Calculated properties

With DFT (r2SCAN), we obtain for I substituting for Br in a sheet of C3NH5Br (25% I) (remark: doubtful) an electron affinity (EA) of 2.93 eV.
With LDA (VWN), we obtain for a (001) slab of UMoC2 [#62] (11.0 Å film) (remark: doubtful: it includes the strain energy of another functional's geometry) a surface energy γ of 3.41 J/m2.
Calculations on a neutral Pd vacancy in PdBiS [P213] (24-atom cell, from the pure elements) with optB88-vdW (remark: doubtful: it includes the strain energy of another functional's geometry) yield an energy of formation of 0.95 eV.
Calculations on Ag2HgSiS3Te [#8] with DFT (r2SCAN) yield a volume per atom of 24.3 A^3/atom.